Rh6 cluster on Cu(100), unreacted with the surface
functional: PBEsol
remark: the same calculation in r2SCAN+rVV10 missed its lab check
energy of the heaped or upright form less the flat-lying form: 1.34 eV

monoclinic As2Se3 (space group P21/c), interstitial W
functional: HSE06
nearest-neighbour distance dNN of W (neighbour: Se), charge +3: 2.57 Å
nearest-neighbour distance dNN of W (neighbour: Se), charge +1: 2.33 Å
nearest-neighbour distance dNN of W (neighbour: Se), charge 0: 2.32 Å
nearest-neighbour distance dNN of W (neighbour: Se), charge -2: 2.25 Å

SiC (silicon carbide) (space group P6_3mc), S_C at a triple Shockley stacking fault (3SSF) of type (5,3) on (0001), 4H polytype, Zhdanov stacking sequence running towards the silicon face, in the 0 charge state
functional: r2SCAN (VASP)
remark: not checked against measurements; the charge may not stay on the guest; a lower structure may be missing
segregation energy at the site closest to the fault plane (relative to the bulk hexagonal site, negative if bound): -0.403 eV
minimum segregation energy near the stacking fault (bulk h-site reference, negative for binding): -0.818 eV

reaction MoOCl4* + SiH3* → MoOCl3* + SiH3Cl* on Si-terminated hexagonal MoSi2(10-11)
functional: harmonic transition-state theory on r2SCAN+rVV10//rev-vdW-DF2
remark: the same calculation in rev-vdW-DF2 missed its lab check on barriers; close to its periodic image, so may depend on the cell's size; only an estimate, as no saddle converged; further bonds break past the saddle
log10 k_fwd (s⁻¹ per site, unit coverages) at 200 °C: -8.3
log10 k_fwd (s⁻¹ per site, unit coverages) at 300 °C: -4.6
log10 k_fwd (s⁻¹ per site, unit coverages) at 400 °C: -2.1
log10(k_rev/s⁻¹) at 300 °C, per site at unit coverages: -1.3

Sc substituting for Al paired with O substituting for N at the 180° domain wall on (21-30) in wurtzite AlN, IDB* wall with one kink per 2.5 unit cells, moving by kink propagation, q = +1, defect sites (0.333, 0.667, 0) and (0.333, 0.667, 0.5) in the non-polar parent cell, wall area per defect 82 Å²
functional: r2SCAN+rVV10
distance from O to its nearest bonded neighbour in the preferred domain: 1.92 Å
AIM charge of O (Bader partitioning) in the domain of lowest energy: -1.72 e

amorphous phase of InGaZnO4 (3 K/ps quench), H atom (of a hydroxyl; nearest O at 0.975 and 1.89 Å; its O has In at 2.18 Å (which has 5 O), In at 2.26 Å (4 O)) at interstitial H (charge -1; as a hydroxyl; nearest metals Ga at 2.4 Å, In at 2.5 Å, Zn at 2.6 Å, In at 2.6 Å and Ga at 3.5 Å)
functional: LAK on r2SCAN geometries
remark: such values missed their lab check, which had only other elements; a learned potential made the glass; metals trap two of the electrons, and in HSE06 such forms are almost never as stable as charge +1; includes a lasting rearrangement of the glass
²H quadrupole coupling constant C_Q: 0.260 MHz
asymmetry ηQ of the quadrupole coupling tensor: 0.09

alpha-cristobalite SiO2 (101) surface, single silanol coverage 4.9 /nm², reaction O-Zr(C5H5)(NMe2)2* → O-Zr(C5H5)(NMeCH2)* + HNMe2 (hydrogen transfer between ligands; following O-H* + ZrCp(NMe2)3 → O-Zr(C5H5)(NMe2)2* + HNMe2; the grafted Zr is bonded to one O of the surface), 1.63 nm² surface cell
functional: rev-vdW-DF2//r2SCAN+rVV10
remark: not checked against measurements
activation barrier: 1.44 eV
ΔE‡_rev (adsorbed products): 0.79 eV

Y-doped tetragonal (P42/nmc) Hf0.5Zr0.5O2 with Y on 6.25% of cation sites and compensating vacancies on 1.56% of O sites, epitaxial constraint: polar phase (001), biaxial strain -1%, orientation of lowest energy for this phase, 1 SQS, Hf15Zr15Y2O63
functional: HSE06 on r2SCAN+rVV10 geometries
remark: not checked against measurements
calculated band gap (counting any defect levels): 5.78 eV

reaction cyclo[C(CH2CH3)CH2CH2CHCH]* → EtCpH* + H* on Al/Ir-terminated IrAl(110), EtCpH: 1-ethylcyclopentadiene
functional: RPBE//rev-vdW-DF2
remark: not checked against measurements
reaction energy with each species adsorbed separately: -0.62 eV

m-hafnia, strontium at the hafnium position (Sr_Hf), spin magnetic moments of 1 and 0 μB in charge states +1 and 0, respectively, metastable in charge state 0
functional: DD-r2SCAN
mass-weighted lattice relaxation ΔQ between the +1 and 0 charge states: 3.08 amu^½ Å
ΔR_max between charge states +1 and 0: 0.29 Å

amorphous MoO3 slab with a surface OH density of 4.1 per nm², modeling the native oxide on molybdenum, MoCl5 adsorbed on a full inhibitor layer of butanethiol (bound by BuSH + OH* → C4H9S* + H2O; 4.1 per nm²), surface cell area 1.46 nm², p = 10 Pa
functional: transition-state theory on HSE06-D3(BJ)//r2SCAN+rVV10
remark: not checked against measurements; one patch of a glass that a learned potential made; with estimated vibrations
log₁₀ of the equilibrium fractional surface coverage of the undissociated molecule at 400 °C, reactions excluded: -6.8

Cl solute atom at a CSL interface of Ir(111) and Ti(0001), 1 solute per 1.02 nm², 16:13 surface unit cell match, twist angle 13.9°, Ti strain 2.7% and 2.7%
functional: r2SCAN
remark: not checked against measurements; an idealized interface, with no sites tried inside the Ti; the interface's composition is only metastable; a lower structure may exist; a lower, rearranged form isn't counted
segregation energy at the most stable site, relative to a substitutional site in bulk Ir (negative = favorable segregation): -2.13 eV